| formula | symmetry | method | formation energy per atom [eV per atom] |
|---|---|---|---|
| orthorhombic AlZn₂PdSr | Imm2 | r²SCAN | -0.5 |